Calculated properties

HSE06 on r²SCAN+rVV10 geometries run on freestanding (011)-oriented ZrO2 thin film 4 cation layers thick, cut from the ferroelectric orthorhombic Pca2_1 phase, P ∥ c, OH⁻(ads) on the P+ face and H⁺(ads) on the P− face, 1 of each per 38 Å² cell (remark: not checked against measurements; rough, as the bare film leaves this phase) finished: energy change from the bare film (per pair of charges put on the faces, taking up H2O, negative if favorable) = -0.582 eV